First-principles data

α-alumina, substitutional Zn impurity at the Al site paired with an O monovacancy, charge 0, spin 1/2, about C1 symmetry, nucleus: Al with 5 O at 1.79 to 1.98 Å, 2.79 Å from the atom with the most spin
functional: r2SCAN on HSE06 geometries
²⁷Al quadrupolar coupling constant: 5.66 MHz
local spin population from Voronoi analysis: 0.079 electrons